At the scalar-relativistic r2SCAN level, an isolated neutral F–Re atom pair (in the lowest electronic state located) shows a ΔE from the lowest to the next-lowest electronic configuration found at R = 1.4 Å of 0.04 eV, a ΔE from the lowest to the next-lowest electronic configuration found at R = 1.5 Å of 0.53 eV and a ΔE from the lowest to the next-lowest electronic configuration found at R = 1.6 Å of 0.68 eV.

At the scalar-relativistic r2SCAN level, an isolated pair of neutral C and Mn atoms (lowest electronic state found) shows a ΔE from the lowest to the next-lowest electronic configuration found at R = 1.1 Å of 0.90 eV, a ΔE from the lowest to the next-lowest electronic configuration found at R = 1.3 Å of 0.80 eV and a ΔE from the lowest to the next-lowest electronic configuration found at R = 1.4 Å of 0.93 eV.

At the scalar-relativistic r2SCAN level, an isolated neutral Ti–Rh atom pair (in the lowest electronic state located) shows a ΔE from the lowest to the next-lowest electronic configuration found at R = 0.9 Å of 0.76 eV, a ΔE from the lowest to the next-lowest electronic configuration found at R = 1 Å of 0.64 eV, a ΔE from the lowest to the next-lowest electronic configuration found at R = 1.1 Å of 0.43 eV, a ΔE from the lowest to the next-lowest electronic configuration found at R = 1.2 Å of 0.17 eV, a ΔE from the lowest to the next-lowest electronic configuration found at R = 1.3 Å of 0.14 eV and a ΔE from the lowest to the next-lowest electronic configuration found at R = 1.4 Å of 0.18 eV.

At the scalar-relativistic r2SCAN level, an isolated neutral B–Xe atom pair (in the lowest electronic state located) shows a ΔE from the lowest to the next-lowest electronic configuration found at R = 1.3 Å of 0.42 eV, a ΔE from the lowest to the next-lowest electronic configuration found at R = 1.4 Å of 0.40 eV, a ΔE from the lowest to the next-lowest electronic configuration found at R = 1.5 Å of 0.34 eV, a ΔE from the lowest to the next-lowest electronic configuration found at R = 1.6 Å of 0.22 eV, a ΔE from the lowest to the next-lowest electronic configuration found at R = 1.8 Å of 0.20 eV and a ΔE from the lowest to the next-lowest electronic configuration found at R = 2 Å of 0.75 eV.